Simulation summary

Crystal & Symmetry & Theory & Remark & Result \\
\hline
Mn$_{4}$Si$_{3}$ & P2/m, monoclinic & DFT-r2SCAN & - & formation energy -0.34 eV/atom \\
Pt$_{3}$Ge$_{2}$ & Cmcm, orthorhombic & the RPA on formation and cohesion (on r2SCAN's orbitals) & - & formation energy by the RPA -0.41 eV per atom; cohesive energy by the RPA 5.30 eV per atom \\
Nb$_{2}$SiO$_{5}$ & P-1, triclinic & DFT-r2SCAN & - & density 4.91 g/cm³; energy above competing phases 64 meV/atom; cohesive energy 6.65 eV/atom \\
Mn$_{6}$Co$_{5}$LiSi$_{12}$N$_{24}$ & P1, triclinic & DFT-r2SCAN & - & formation energy -0.90 eV/atom \\
Na$_{2}$Hg$_{2}$O$_{4}$ & P-1, triclinic & DFT-r2SCAN & - & calculated band gap 0.56 eV \\
chalcopyrite BeSiAs$_{2}$ & - & diffusion Monte Carlo on cohesion (with LDA's fixed nodes) & - & cohesive energy by diffusion Monte Carlo 3.76 eV per atom \\
(001) pseudobrookite TiGa$_{2}$O$_{5}$ surface & - & DFT-r2SCAN & - & surface energy 1.09 J/m2 \\
SrCrC2 & P63/mmc & DFT-PBEsol & - & largest atomic moment 0.63 μB; magnetisation 0.00 T; size of the spin polarisation at Fermi level 0.00 %; lead of parallel spins over the best other order -12 meV per magnetic atom \\
B$_{3}$NO$_{6}$ & P1, triclinic & G₀W₀@HSE06 & - & least direct gap by G0W0 from HSE06 6.16 eV; excess of the least direct gap over the band gap by G0W0 from HSE06 0.00 eV \\
NiCo$_{3}$Mn$_{4}$ & P4/mmm, tetragonal & DFT-r2SCAN & - & bulk modulus 137 GPa \\
NiMn$_{5}$Ti$_{4}$Ge$_{2}$ & Amm2, orthorhombic & DFT-r2SCAN & - & volume 14.2 Å³/atom \\
TiHfLa$_{3}$LiO$_{9}$ & P2$_{1}$/c, monoclinic & DFT-r2SCAN & - & bulk modulus 126 GPa \\
Sn$_{7}$Fe$_{5}$ & I4mm, tetragonal & DFT-r2SCAN & - & volume 19.5 Å³/atom \\
gamma-Ti3O5 & C2/c & r2SCAN+U & not an altermagnet & spin polarisation of a current along its best direction 0.00 %; largest altermagnetic splitting 0.00 eV; mean altermagnetic splitting 0.000 eV \\
SnGeSiS6 & Fdd2 & r2SCAN+rVV10 & - & density 3.15 g/cm³; energy above competing phases 36 meV/atom; cohesive energy 3.94 eV/atom \\
Bi2MnHfS6 & C2/m & r2SCAN+rVV10 & - & formation energy -0.98 eV/atom \\